DFT results

[RPBE-D3//r2SCAN+rVV10] BuPO3H2 adsorbed on amorphous SiO2 with 4.1 OH per nm², coverage 0.69 per nm², intact (remark: the same calculation in r2SCAN+rVV10 missed its lab check; one small patch, and a learned potential made the glass; the surface is metastable, as it has a lower form): adsorption energy (negative if bound) = -1.46 eV
[RPBE on rescaled r2SCAN geometries] Mo3Al in Pm-3n, Cl trapped at a vacancy of Mo, Cl next to 3 Al and 6 Mo, including the vacancy's formation, Cl taken from Cl2 gas, removed Mo referred to the pure element (remark: not checked against measurements): solution energy (without zero-point energy) = 4.01 eV, solution energy (with zero-point energy from r2SCAN) = 4.03 eV
[ωB97M-V//ωB97X-D3(BJ)] gas-phase Br-loss channel [MnBr(CO)₅]⁺ → [Mn(CO)₅]⁺ + Br (remark: not checked against measurements; far from the other functionals; the double hybrid and the other functionals disagree; a ground state's spin is unsure): dissociation energy at 0 K = 1.70 eV
[PBEsol on r2SCAN geometries] (111) intrinsic stacking fault in a zinc-blende GaAs₀.₅P₀.₅ random alloy, local composition same as the bulk alloy (unsegregated) (remark: the same calculation in r2SCAN missed its lab check): fault energy = 40.8 mJ/m²
[ωB97M-V/SMD//B3LYP-D4] aq. HO₂⁻ oxidation of SiH₂(OH)-SnH₃ (Si-Sn bond, cluster model for SiGeSn), with 3 extra water molecules treated explicitly, 1 mol L⁻¹ etchant, oxidation via a multistep mechanism (remark: this method missed its lab check): gas-phase electronic part of the Gibbs energy barrier at 25 °C = 79.3 kJ/mol, continuum solvation part of the Gibbs energy barrier at 25 °C = -36.0 kJ/mol, zero-point part of the Gibbs energy barrier at 25 °C = -3.8 kJ/mol, thermal enthalpy part of the Gibbs energy barrier at 25 °C = -0.1 kJ/mol, entropic (-TΔS) part of the Gibbs energy barrier at 25 °C = 0.4 kJ/mol
[harmonic transition-state theory on r2SCAN+rVV10//rev-vdW-DF2] CH₂NH₂(ad) → CH₂NH(ad) + H(ad) on β-Mo₂N(001) (Mo/N-terminated) (remark: the same calculation in rev-vdW-DF2 missed its lab check on barriers): log10 of the backward rate constant in s⁻¹ (300 °C, per site at unit coverages) = -1.2
[DFT (r2SCAN)] amorphous indium gallium zinc oxide with an atomic ratio of In:Ga:Zn = 2:2:1, O atom (bonded to 2 In and 1 Ga at 1.85 to 2.24 Å), no defects, quench #1 (remark: such values missed their lab check; a learned potential made the glass): quadrupole coupling C_Q of ¹⁷O = 4.90 MHz, field-gradient asymmetry η = 0.65
[PBEsol ΔSCF on r2SCAN+rVV10 geometries] hydroxylated wurtzite ZnO(0001), with 5.6 bridging OH per nm², surface Zn atom (bonded to 4 O; 1.3 Å below the adsorbate-free surface's top heavy atom; one of 2 alike) beside reacted HBr (split into Br (on Zn) and H (on O)), coverage 0.92 per nm² (remark: its lab check passed, but had no case like this; the slab has an unscreened polarization field; the slab's own field lowers the top's lines by roughly 0.2 eV against the substrate's; its calibration, in a metal, may not carry over; other products may be lower): core-level Zn 2p3/2 binding energy (from the vacuum level of the adsorbate-free surface, calibrated to one measured line) = 1024.51 eV
[transition-state theory on r2SCAN+rVV10] (100)-(2×1) Si₀.₅Ge₀.₅ with one H on each dimer atom, etch step (*Ge)(*GeH)(*Si)SiF + HF(g) → (*Ge)(*Si)SiF2 + *GeH2 (HF breaking the Si-Ge dimer bond), initial bond lengths at one Si site: Si–F 1.61 Å, Si–Si 2.36 Å, Si–Ge 2.39 and 2.45 Å, cell area 1.22 nm² (remark: this method missed its lab check on barriers; one random arrangement of the alloy): log10 of the rate of crossing the barrier in s⁻¹ (from the gas at 1 Torr, per free site, 25 °C) = -13.1, log10 of the rate of crossing the barrier in s⁻¹ (from the gas at 1 Torr, per free site, 250 °C) = -6.1, log10 of the rate of crossing the barrier in s⁻¹ (from the gas at 1 Torr, per free site, 600 °C) = -2.3, log10 of the rate constant of crossing the barrier in s⁻¹ (from the adsorbed state, 25 °C) = -9.5, log10 of the rate constant of crossing the barrier in s⁻¹ (from the adsorbed state, 250 °C) = -0.1, log10 of the rate constant of crossing the barrier in s⁻¹ (from the adsorbed state, 600 °C) = 4.9
[harmonic transition-state theory on r2SCAN+rVV10//rev-vdW-DF2] Ta(NH)Cl₂* → Ta(HCl)NCl* on the N-terminated ε-TaN(101̄1) surface (remark: the same calculation in rev-vdW-DF2 missed its lab check on barriers; only an estimate, as no saddle converged; further bonds break past the saddle): log10 of the forward rate constant in s⁻¹ (200 °C) = -14.4, log10 of the forward rate constant in s⁻¹ (300 °C) = -9.5, log10 of the forward rate constant in s⁻¹ (400 °C) = -6.0, log10 of the backward rate constant in s⁻¹ (300 °C) = 11.4
[harmonic transition-state theory on optB88-vdW//rev-vdW-DF2] bond-breaking step N₂H₄* → NH₂NH* + H* on fluorine-precovered molybdenum (110), 7.1 F nm⁻², periodic surface cell of 1.12 square nanometres (remark: the same calculation in rev-vdW-DF2 missed its lab check on clean surfaces' barriers; the layer rearranges into a higher form than its reference, and a lower one may exist): log10 of the forward rate constant in s⁻¹ (200 °C) = 4.8, log10 of the forward rate constant in s⁻¹ (300 °C) = 6.3, log10 of the forward rate constant in s⁻¹ (400 °C) = 7.3, log10 of the backward rate constant in s⁻¹ (300 °C, per site at unit coverages) = -0.2
[transition-state theory on optB88-vdW//r2SCAN+rVV10] OH-terminated amorphous Ta₂O₅ (4.7 OH nm⁻²), reaction [C2H5O]* + HfCl4 → Cl* + [C2H5O]HfCl3 at a full inhibitor layer of ethanol (bound by EtOH + OH* → C2H5O* + H2O; 4.7 per nm²), A = 1.27 nm², P = 10 Pa (remark: not checked against measurements; in the adsorbed product the ligand only bridges to the surface; one patch of a glass that a learned potential made; the slab has a lower form; with estimated vibrations): Arrhenius activation energy of desorption of the gaseous product (250 °C) = 1.33 eV, log10 of the rate constant of desorption of the gaseous product in s⁻¹ (250 °C) = 6.5
[ωB97M-V//ωB97X-D3(BJ)] gaseous AlH(hmds), name: (bis(trimethylsilyl)amido)hydridoaluminium (remark: not checked against measurements): adiabatic electron affinity = 1.41 eV
[ωB97X-D3(BJ)] gaseous Mo(O2CH)2, name: bis(formato)molybdenum: Mo-O distance (center to ligand) = 2.167 Å, smallest O-Mo-O angle = 61 degrees, largest O-Mo-O angle = 180 degrees
[HISS] V_O near the interface of an amorphous Al₂O₃ layer on bixbyite In₂O₃(001), 1.2 Å into the amorphous Al2O3 from interface 1, total charge 0, reaction: the O vacancy + H2 → 2 H on its cations (remark: one path at one site in one model; an end point may not be fully relaxed; more than one step, with one saddle converged; not checked against measurements): reverse barrier = 1.39 eV
[LAK on r2SCAN geometries] cubic In₂O₃ (space group Ia-3) in which Sb replaces 3.12% of the In atoms (9.5×10²⁰ cm⁻³), periodically repeated neutral dopants, site with 6 O neighbors and point symmetry -3, r2SCAN lattice constants of the pristine host, no SOC (remark: not checked against measurements): computed band gap of the undoped host = 1.913 eV
[DFT (r2SCAN)] amorphous indium gallium zinc oxide with an atomic ratio of In:Ga:Zn = 1:1:2, O atom (bonded to 1 In, 1 Ga and 1 Zn; 3.06 Å from the defect) at an O vacancy (charge +2; the missing O was bonded to 2 Ga and 1 Zn; nearest metals Ga at 2.1 Å, Zn at 2.4 Å, Zn at 3.1 Å, Ga at 3.2 Å and Zn at 3.5 Å) (remark: not checked against measurements; a learned potential made the glass; without the cell's charged background, about 0.2 eV higher per unit of positive charge; with the core hole its sign may differ): initial-state O 1s binding-energy shift (relative to its element's mean in the defect-free film) = -0.36 eV, initial-state O 1s binding-energy shift (relative to the same atom without the defect) = -0.20 eV
[DFT (r2SCAN)] additional aluminum atom in the amorphous ZnSnO₃ matrix, charge q = +3, average of all cells (remark: a learned potential made the glass): Bader charge of Al (at the transition state of migration) = 2.57 e, net spin moment (at the transition state of migration) = 0 μB, distance from Al to its nearest atom (at the transition state of migration) = 1.79 Å, strain energy of the glass (at the transition state of migration) = 6.46 eV
[rev-vdW-DF2] adsorbed H₂ on Ru(101̄5) with preadsorbed O at 11.8 atoms/nm², periodic surface cell of 1.35 square nanometres (remark: this method missed its lab check on clean surfaces; it may split as it lands; the search may have missed a lower arrangement of the layer): change in adsorption energy from the clean surface (positive if weaker) = 0.26 eV
[scalar-relativistic ωB97M-V] an isolated pair of neutral Ca and Pt atoms, lowest electronic state found, relative to the separate atoms (remark: not checked against measurements): interaction energy (0.3 Å apart) = 8884.4 eV, interaction energy (0.35 Å apart) = 5962.1 eV, interaction energy (0.4 Å apart) = 4106.1 eV, interaction energy (0.45 Å apart) = 2893.6 eV, interaction energy (0.5 Å apart) = 2092.4 eV, interaction energy (0.6 Å apart) = 1166.8 eV
[DFT (r2SCAN)] niobium mononitride in P6̄m2, #187, neutral N monovacancy, chemical potentials bounded by the elemental phases or spontaneous vacancy formation, competing compounds not considered (remark: not checked against measurements): formation energy (Nb-rich) = 1.96 eV, formation energy (N-rich) = 4.62 eV
[DFT (r2SCAN)] low-density non-crystalline InGaZnO₄ (mass density 4.75 g/cm³), O atom (bonded to 1 Ga and 2 Zn; 3.71 Å from the defect) at an O vacancy (charge 0; the missing O was bonded to 1 In, 1 Ga and 1 Zn; nearest metals In at 1.5 Å, Zn at 1.7 Å, Ga at 2.7 Å, Zn at 2.9 Å and Zn at 3.5 Å) (remark: not checked against measurements; a learned potential made the glass; includes a lasting rearrangement of the glass; with the core hole its sign may differ): initial-state O 1s binding-energy shift (relative to its element's mean in the defect-free film) = 0.08 eV, initial-state O 1s binding-energy shift (relative to the same atom without the defect) = -0.05 eV
[r2SCAN+rVV10] HBr/TiO₂(110) (rutile, 1.7 molecules nm⁻² adsorbed on the clean surface), in-plane supercell area: 1.15 nm2 (remark: from a provisional projection; sensitive to the slab's thickness): mean H-O ICOHP (added H bonded to 1 O) = -9.16 eV, mean H-O bond order ICOBI (added H bonded to 1 O) = 0.75
[hybrid DFT (HSE06)] Si2ON2 in Cmc21, Pt on Si's site: distance from the Pt atom to its nearest neighbour, O (charge +1) = 1.88 Å, displacement of the Pt atom from the lattice site (charge +1) = 0.28 Å, distance from the Pt atom to its nearest neighbour, O (charge 0) = 1.95 Å, displacement of the Pt atom from the lattice site (charge 0) = 0.37 Å, distance from the Pt atom to its nearest neighbour, O (charge -1) = 1.97 Å, displacement of the Pt atom from the lattice site (charge -1) = 0.42 Å
[transition-state theory on optB88-vdW//r2SCAN+rVV10] amorphous MoO₃ with 4.1 OH/nm² (model of the native oxide on Mo), reaction Ru(tmm)(CO)3 → Ru(tmm)(CO)2* + CO (Ru(tmm)(CO)3 = tricarbonyl(trimethylenemethane)ruthenium), A = 1.46 nm², P = 10 Pa (remark: r2SCAN+rVV10 missed its lab check on sticking probabilities; a lower path may exist; its electronic state is in doubt; may be too low, as electrons probably enter the slab's coarsely sampled conduction band; one patch of a glass that a learned potential made; with estimated vibrations): log10 of the net rate per site in s⁻¹, ignoring competing reactions (150 °C) = -11.5, log10 of the net rate per site in s⁻¹, ignoring competing reactions (250 °C) = -9.3, log10 of the net rate per site in s⁻¹, ignoring competing reactions (350 °C) = -7.8, log10 of the net rate per site in s⁻¹, ignoring competing reactions (450 °C) = -6.7
[B2GP-PLYP-D3(BJ)//ωB97X-D3(BJ)] gas-phase dissociation GeMe4 → GeMe3 + CH3 (remark: not checked against measurements): bond dissociation energy at 0 K = 3.40 eV
[DFT (r2SCAN)] TiNiGe in Pnma, #62, crystal structure from r2SCAN, cell edges b, a, c in order of increasing length: ballistic conductance per area (across the (001) plane) = 0.0577 ×10¹⁵ S/m², ballistic conductance per area (across the (100) plane) = 0.0436 ×10¹⁵ S/m², ballistic conductance per area (across the (010) plane) = 0.0776 ×10¹⁵ S/m², ballistic conductance per area (across the (110) plane) = 0.0724 ×10¹⁵ S/m², ballistic conductance per area (across the (101) plane) = 0.0522 ×10¹⁵ S/m², ballistic conductance per area (across the (011) plane) = 0.0744 ×10¹⁵ S/m²
[ωB97M-V//ωB97X-D3(BJ)] gas-phase dissociation TeH(NMe2)⁻ (in loosely held pieces) → Te(NMe2) + H⁻ (remark: not checked against measurements): dissociation energy at 0 K = 2.43 eV
[DFT (LDA)] perovskite-type CaHfO₃, epitaxial (001) film, -3% in-plane biaxial strain, P21/m symmetry, axes a_pc ≤ b_pc (remark: the same calculation in r2SCAN+rVV10 missed its lab check; r2SCAN+rVV10 missed a lab check of how strain shifts anatase's soft mode): soft-mode frequency along a = 206 cm-1, soft-mode frequency along b = 72 cm-1, soft-mode frequency along c = 107 cm-1, soft-mode share of the ionic permittivity along a = 0.14, soft-mode share of the ionic permittivity along b = 0.29, soft-mode share of the ionic permittivity along c = 0.27
[LAK on r2SCAN geometries] amorphous indium gallium zinc oxide with an atomic ratio of In:Ga:Zn = 1:2:1, O atom (bonded to 1 Ga and 2 Zn at 1.82 to 2.04 Å), no defects, quench #3 (remark: such values missed their lab check; a learned potential made the glass; the sign means little, as η is near 1): quadrupole coupling C_Q of ¹⁷O = 4.14 MHz
[ωB97M-V/SMD//B3LYP-D4] second transition state in the aqueous cleavage of the Si-Si bond of Si(OH)3-SiH2OH (a cluster model of silicon) by OH⁻, 3 further explicit waters, etchant at 1 mol/L, associative path; at this point: Si-Si breaks: Si-Si Wiberg bond order (bond to the leaving group) = 0.40, intrinsic atomic orbital charge on the central Si = 1.76 e, intrinsic atomic orbital charge on the leaving Si = 0.30 e
[scalar-relativistic r2SCAN] isolated Na⁰–Si⁰ atom pair, lowest state found, V(r)/(Z_1Z_2e²/4πε_0r) (remark: not checked against measurements): screening function (0.8 Å apart) = 0.0341, screening function (0.9 Å apart) = 0.0238, screening function (1 Å apart) = 0.0171, screening function (1.1 Å apart) = 0.0128, screening function (1.2 Å apart) = 0.00980, screening function (1.3 Å apart) = 0.00766